Calculated properties

melt-quenched amorphous Si0.34C0.66:H (50 at.% H, 2.087 g/cm3) by r2SCAN with HSE06's shift (remark: a learned potential made the glass; this method failed a lab check: refractive index) → refractive index n at λ = 633 nm 2.110
melt-quenched amorphous silicon potassium yttrium oxide (Si0.67K0.17Y0.16O1.665) by r2SCAN+rVV10 (remark: a learned potential made the glass) → density ρ 2.798 g cm⁻³, Young modulus 54.7 GPa, average cation CN 4.95, mean bond length ⟨d⟩ 2.091 Å, ΔE_form -3.05 eV per atom
melt-quenched amorphous Se-Te-Ge-Si (30 at.% Te, 20 at.% Ge and 5 at.% Si, balance Se) by r2SCAN with HSE06's shift (remark: a learned potential made the glass) → refractive index n at λ = 1550 nm 2.991
melt-quenched amorphous S-Se-Ge (35 at.% Se and 5 at.% Ge, balance S) by r2SCAN with HSE06's shift (remark: a learned potential made the glass) → refractive index n at λ = 1550 nm 2.228
melt-quenched amorphous S-Te-As-Se (20 at.% Te, 5 at.% As and 5 at.% Se, balance S) by r2SCAN with HSE06's shift (remark: a learned potential made the glass) → refractive index n at λ = 1550 nm 2.730
melt-quenched amorphous hafnium tantalum silicon zirconium oxide (Hf0.4Ta0.29Si0.16Zr0.15O2.145) by r2SCAN (remark: a learned potential made the glass) → static relative permittivity εr 15.1
melt-quenched amorphous niobium lanthanum oxide (Nb0.62La0.38O2.12) by r2SCAN (remark: a learned potential made the glass) → static relative permittivity εr 23.4
melt-quenched amorphous Ge-Te-Ga-Sb (30 at.% Te, 20 at.% Ga and 15 at.% Sb, balance Ge) by r2SCAN with HSE06's shift (remark: a learned potential made the glass; this method failed a lab check: Tauc gap, between like materials) → calculated optical band gap (Tauc) 0.459 eV
melt-quenched amorphous Ge-doped SiO2 (21 cation % Ge) by r2SCAN (remark: a learned potential made the glass) → static relative permittivity εr 4.20
melt-quenched amorphous SiSrAlON (33.3 at.% Si, 5.1 at.% Sr, 4.3 at.% Al, 16.1 at.% O and 41.3 at.% N) by r2SCAN (remark: a learned potential made the glass) → static relative permittivity εr 8.36
amorphous Hf51Al34Ti15 oxide by r2SCAN (remark: a learned potential made the glass) → static relative permittivity εr 17.6
melt-quenched amorphous Sb-Te-Si-Ge (30 at.% Te, 20 at.% Si and 5 at.% Ge, balance Sb) by r2SCAN with HSE06's shift (remark: a learned potential made the glass) → refractive index n at λ = 1550 nm 4.844